Simulation summary

| Crystal | Space group | System | Functional | Result |
|---|---|---|---|---|
| tetragonal RbAuO | I4/mmm, No. 139 | - | optB88-vdW | volume 23.7 Å³ per atom |
| (001)-oriented orthorhombic scandium(III) telluride surface | Fddd, No. 70 | 18.2 Å film | DFT-r2SCAN | surface energy 0.36 J/m² |
| nickel diselenide | - | sheet | HSEsol | ionization potential 5.09 eV |
| Y5Ir2Ga | Fmmm | - | r2SCAN+SOC | density of states within about 0.4 eV of the Fermi level 0.854 states/eV per atom |